Computed values

[DLPNO-CCSD(T)/CBS//B3LYP-D4 plus ωB97M-V/SMD solvation] the aqueous reaction H2O + Si(OH)2(NHSiH3)(CH2SiH3) → SiH3(NH2) + Si(OH)3(CH2SiH3), undissociated molecules at 1 mol/L in pure water, no explicit solvent (remark: checked against only a few measurements): reaction free energy at 25 °C = -36.2 kJ mol⁻¹
[ωB97M-V/C-PCM//B3LYP-D4] transformation of HF plus Si(OH)₂(OSiH₃)₂ into H₂O plus SiF(OH)(OSiH₃)₂ under aqueous conditions, solutes in molecular (undissociated) form, 1 M in pure water, implicit solvation only (remark: checked against only a few measurements): reaction free energy at 25 °C = -28.4 kJ mol⁻¹
[DLPNO-CCSD(T)/CBS//B3LYP-D4 plus ωB97M-V/SMD solvation] aqueous reaction HOOCCOOH + Sn(OH)3(OGa(OH)2(H2O)) → Sn(OH)3(OC(O)(C(O)(OH))) + Ga(OH)3(H2O), solutes in molecular (undissociated) form, 1 M in pure water, implicit solvation only (remark: checked against only a few measurements): reaction free energy at 25 °C = -1.9 kJ mol⁻¹
[PBE0-D3(BJ)/SMD//B3LYP-D4] aqueous-phase reaction [In(OH)₃(NH₂)]⁻ + HCl → [InCl(OH)₃]⁻ + NH₃, solutes in molecular (undissociated) form, 1 M in pure water, implicit solvation only (remark: checked against only a few measurements): reaction free energy at 25 °C = -146.4 kJ mol⁻¹